Calculated properties

When randomly placed Si vacancies in FeSi<sub>2</sub> (iron disilicide) in P4/mmm, tetragonal (defect concentration 9% on the Si sublattice, 6.2 per 100 sites overall, FM starting configuration) is calculated with LDA on PBEsol geometries (remark: not fully relaxed), the magnetic moment magnitude averaged over atoms is 0.01 μB and the maximum absolute atomic magnetic moment is 0.99 μB.
When randomly placed Ni atoms on Si sites in Ni<sub>3</sub>Si (trinickel silicide) in Pm-3m, cubic (defect concentration 23% on the Si sublattice, 5.8 per 100 sites overall, FM starting configuration) is calculated with r²SCAN on PBEsol geometries (remark: this functional tends to overestimate metals' moments), the magnetic moment magnitude averaged over atoms is 0.26 μB and the maximum absolute atomic magnetic moment is 0.91 μB.